Calculated properties

[r²SCAN] NiZn6 (Cmcm): density = 7.71 g/cm³, energy above competing phases = 48 meV/atom, cohesive energy = 2.02 eV/atom, states at Fermi level = 0.25 per eV per atom